Simulation summary

La₂Mg₄CoPt (Amm2) was studied in DFT-r2SCAN, where its magnetisation equals 0.081 T and its spin polarisation at Fermi level equals -13 %.
Within r2SCAN shifted to the HSE06 gap, ZnBeS2 (Pmc21) is found to have an onset of direct absorption at 1 per μm of 4.71 eV, a calculated onset above band gap of 0.31 eV, an onset of direct absorption at 10 per μm of 5.44 eV, a direct absorption at 589 nm of 0.00 per μm and an efficiency of an ideal solar cell 0.5 μm thick by direct absorption of 0.0 %.